Simulation summary

We ran RPBE//rev-vdW-DF2 on the reaction MoOF4(g) + 2/9 (CH3)3CNH2(g) → Mo(s) + 7/9 CF2O(g) + 1/9 CO2(g) + 1/9 N2(g) + 22/9 HF(g) (remark: this method missed its lab check, putting depositions too far uphill) and found that its electronic energy change of the reaction, ΔE is 3.26 eV, its thermodynamic driving force as ΔG of reaction at 200 °C, each gas at 1 bar is 1.72 eV, its thermodynamic driving force as ΔG of reaction at 300 °C, each gas at 1 bar is 1.42 eV and its thermodynamic driving force as ΔG of reaction at 400 °C, each gas at 1 bar is 1.12 eV. We ran r²SCAN+rVV10//rev-vdW-DF2 on the reaction of W(C6H6)2(g) with 2 SiCl4(g) and 4 H2(g) to give WSi2(s), 2 C6H6(g) and 8 HCl(g) (remark: this method missed its lab check, putting depositions too far uphill) and found that its electronic energy change of the reaction, ΔE is 2.69 eV, its thermodynamic driving force as ΔG of reaction at 200 °C, each gas at 1 bar is 0.40 eV, its thermodynamic driving force as ΔG of reaction at 300 °C, each gas at 1 bar is -0.08 eV and its thermodynamic driving force as ΔG of reaction at 400 °C, each gas at 1 bar is -0.56 eV.